First-principles data

When Rb2VO3 [Cmcm, no. 63] is calculated with r2SCAN+U shifted to the HSE06 gap, the refractive index at 589 nm (along a) is 1.79, the refractive index at 589 nm (along b) is 1.88 and the refractive index at 589 nm (along c) is 1.92.
When LaMg2MnH8 [P-3m1, no. 164] is calculated with r²SCAN, the computed band gap is 1.20 eV.